{"compound": "ordered Sn1.5Si1.5Pb", "space_group": "P3m1, trigonal", "system": "+1% biaxial strain in the (10-10) plane", "method": "optPBE-vdW", "remark": "doubtful: the k-mesh, or the interpolation on it, may be too coarse", "mean biaxial stress (tension positive) [GPa]": 0.717}
{"compound": "IrSnTe", "space_group": "P21/c", "system": "-4.5% biaxial strain in the (001) plane, other dimensions held", "method": "DFT (PBEsol)", "mean biaxial stress (tension positive) [GPa]": -17.43}
{"compound": "SiO2", "space_group": "P21/c, monoclinic", "system": "-0.75% biaxial strain in the (100) plane", "method": "Vashishta (force field)", "mean biaxial stress (tension positive) [GPa]": -0.252}
{"compound": "NaAlSe2", "space_group": "C2/c, monoclinic", "system": "-0.8% biaxial strain in the (001) plane", "method": "r2SCAN-L", "mean biaxial stress (tension positive) [GPa]": -0.302}